Calculated properties

Compound  Symmetry  System  Method  Remark  Result
KHI2  I4/mcm, #140  -  MACE-MPA-0 (machine-learned potential)  -  E_form -0.89 eV/atom
CoRhCu2Al4  Cmm2, #35  -  LAK  -  mean density of states in a window of roughly ±0.4 eV centred on EF 0.132 states/eV per atom
La2TaN3O  Immm, #71  neutral missing N atom (next to 2 Ta), 35-atom supercell  optPBE-vdW  -  calculated largest energy gap near the Fermi level 0.855 eV; calculated energy separation between the highest filled and lowest empty states 0.000 eV
PtAgCu3  I4mm, #107  neutral H at an interstitial site, 25-atom supercell  AM05  doubtful  mean density of states in a window of roughly ±0.4 eV centred on EF 0.368 states/eV per atom